Computed values

Crystal & System & Functional & Remark & Difference in vacuum energy level, positively poled face minus negatively poled face [eV] \\
\hline
unsupported 8-cation-layer (011) slab cleaved from ferroelectric o-Hf$_{0.5}$Zr$_{0.5}$O$_2$ (Pca21) & polar axis c, Hf and Zr in alternate planes, with 4 H2O taken up on each face and 1 × (H⁺ taken off on the positive face and H⁺ added on the negative face) per 37 Å² cell & r2SCAN on r2SCAN+rVV10 geometries & not checked against measurements; some molecules are loosely bound and turn easily; sensitive to the arrangement of H & 0.18 \\